Simulation summary

Calculations on Co3Th (P21/m) with DFT (r2SCAN) yield a total magnetic moment per atom of 0.00 Bohr magnetons per atom.